Simulation summary

A Hf atom (bonded to 5 O at 2.01 to 2.20 Å and 1 Ti at 3.43 Å; 2.5 Å from the defect's centre; 2.8 Å into the orthorhombic Hf0.5Zr0.5O2 from the electrode's outer plane that the polarization points away from) at an O vacancy (1.4 Å outside the electrode's outer plane that the polarization points away from) in a stack of orthorhombic Hf$_{0.5}$Zr$_{0.5}$O$_{2}$ sandwiched between two TiN(111) electrodes was studied in LAK ΔSCF on r²SCAN geometries (remark: atoms' shifts narrowly missed their lab check; one small model of the interface; the stack's own moments are left out; without the defect, a final state screened by an electron from the metal, up to 1 eV under the poorly screened one; a final state screened by an electron from the metal, up to 1 eV under the poorly screened one; the frozen core made Hf's shifts 21% too large in test molecules), where its defect-induced shift in the Hf 4f binding energy of the same atom equals -0.33 eV.
polar orthorhombic (Pca21) Hf0.5Zr0.5O2 with Al on 3.12% of the cation sites, Sc on 3.12% of the cation sites and compensating vacancies on 1.56% of the O sites (stress-free, one quasi-random Hf15Zr15AlScO63 cell, uniform polarization reversal with oxygen crossing the cation planes, through Pbcm) was studied in r²SCAN+rVV10, where its transition-state volume per cation equals 32.67 Å3 and its computed E$_{g}$ (at the transition state) equals 4.04 eV.